First-principles data

Task: estimate the DFT (PBEsol) result for Zn7SSe6 in Imm2 (+1.2% uniaxial strain along [100]).
Answer: energy relative to the unstrained cell 0.687 meV/atom and uniaxial stress, positive in tension 0.943 GPa

Task: estimate the DFT (PBE) result for defect chalcopyrite zinc thiogallate in No. 82 ((001) in-plane biaxial strain of -1%).
Answer: volume 21.6 Å³ per atom

Q: What does rev-vdW-DF2 give for VMoSe2Te2 in P3m1?
A: The density of states within about 0.2 eV of the Fermi level is 0.298 states/eV per atom, the spin polarisation near the Fermi level is -36.00 % and the largest spin moment on one atom is 0.774 μB.

Q: What does MACE-MPA-0 (machine-learned potential) give for Fe2Pt3PdNi2 in No. 25 (uniaxially strained by -0.8% along [001])?
A: The energy relative to the unstrained cell is 0.457 meV/atom and the uniaxial stress, positive in tension is -1.314 GPa.

Task: estimate the DFT (PBEsol) result for Ba2CuO2Te in P4/mmm.
Answer: calculated band gap 0.00 eV

Task: estimate the DFT (PBEsol) result for ZrNiSi2 in Pmn21 (-0.5% biaxial strain in the (001) plane).
Answer: longest distance from Zr to its first shell of neighbours 3.400 Å and strain normal to the (001) plane 0.431 %

Task: estimate the DFT (PBE) result for marcasite-type ruthenium diarsenide in No. 58 (uniaxially strained by -0.75% along [010]).
Answer: lowest optical phonon at the zone centre (negative if imaginary) 124.7 cm⁻¹

Q: What does DFT (PBE) give for Cu2ScGaO4 in No. 164?
A: The electron effective mass is 0.46 electron masses.